{"formula": "UGeTe", "sg": "I4/mmm", "xc": "HSE", "remark": "doubtful: it includes the strain energy of another functional's geometry", "formation energy [eV/atom]": -0.94}